Calculated properties

Calculations on Ti2Ru3IrAl2 (space group I-4m2) with r²SCAN+SOC yield an enthalpy of formation of -0.95 eV/atom. With HSE06, we obtain for dolomite-type SrMgC<sub>2</sub>O<sub>6</sub> ((0001) in-plane biaxial strain of +2%) a theoretical band gap of 7.04 eV. Calculations on ordered Sn<sub>0.4375</sub>Ge<sub>0.5625</sub> (space group P3m1, No. 156) with PET-OMAD-S (machine-learned potential) yield a second-order elastic constant C<sub>44</sub> of 20.38 GPa, a polycrystalline Poisson's ratio ν (Hill average) of 0.295, a H<sub>V</sub> (empirical estimate) of 3.553 GPa, a polycrystalline P-wave velocity of 3.824 km/s, a shear sound speed (polycrystalline) of 2.062 km/s and an elastic Debye temperature θ<sub>D</sub> of 226.1 K. Calculations on RhNi<sub>7</sub> (space group Fm-3m, No. 225) with PBEsol (remark: without LO-TO splitting) yield a maximum zone-center phonon frequency (no LO-TO splitting) of 314 cm⁻¹. Calculations on HfMoCN (space group Pmn2<sub>1</sub>, No. 31) with PBEsol (remark: without LO-TO splitting) yield a maximum zone-center phonon frequency (no LO-TO splitting) of 659 cm⁻¹. With AFQMC, we obtain for MgH<sub>2</sub>CdO<sub>2</sub>Cl<sub>2</sub> (space group P3m1, No. 156) a cohesive energy (E<sub>coh</sub>) of 3.605 eV/atom. Calculations on VHfS<sub>4</sub> (space group P-6m2, No. 187) (using the WHfS<sub>4</sub> cell parameters) with r²SCAN+D3(BJ) (remark: without LO-TO splitting) yield a maximum zone-center phonon frequency (no LO-TO splitting) of 399 cm⁻¹. With HSE06, we obtain for AgInGa<sub>4</sub>S<sub>4</sub>Se<sub>4</sub> (space group P-42m, No. 111) (+2.25% [110]/[001] shear strain) a mean nearest-neighbour (NN) spacing of 2.399 Å, a shortest In–neighbor distance in the first coordination shell of 2.473 Å and a longest In–X distance (X = first-shell neighbor) of 2.481 Å.